{"compound": "Sc2RuIn(110) slab", "space_group": "P4/mmm", "system": "6.9 Å thin film", "method": "PBEsol", "work function [eV]": 4.12}